Simulation summary

Task: estimate the HSE result for the manganese–scandium complex (Mn_Ga–Sc_Ga) in wurtzite gallium nitride (No. 186) (charge 0, spin 2, about Cs symmetry, nucleus: Sc with 4 N at 2.05 to 2.09 Å, part of the defect, 3.17 Å from the atom with the most spin) (remark: transition-metal guests' couplings missed their lab check).
Answer: smallest-magnitude principal value of the ⁴⁵Sc hyperfine tensor -0.34 MHz, middle-magnitude principal ⁴⁵Sc HFCC 0.58 MHz, principal ⁴⁵Sc hyperfine coupling constant (largest in magnitude) 1.84 MHz and ⁴⁵Sc contact hyperfine coupling due to core spin polarization -0.26 MHz

Task: estimate the HSE result for the carbon–scandium complex (C_O–Sc_Hf) in monoclinic hafnium oxide (No. 14) (charge +1, spin 1, on the O site with 3 Hf at a mean 2.08 Å, about C1 symmetry, nucleus: Sc with 6 O at 2.06 to 2.19 Å and 1 C at 2.31 Å, part of the defect, 2.31 Å from the atom with the most spin) (remark: transition-metal guests' couplings missed their lab check; the ground state is unsure).
Answer: smallest-magnitude principal value of the ⁴⁵Sc hyperfine tensor 0.59 MHz, middle-magnitude principal ⁴⁵Sc HFCC -3.39 MHz, principal ⁴⁵Sc hyperfine coupling constant (largest in magnitude) 20.9 MHz and ⁴⁵Sc contact hyperfine coupling due to core spin polarization -6.50 MHz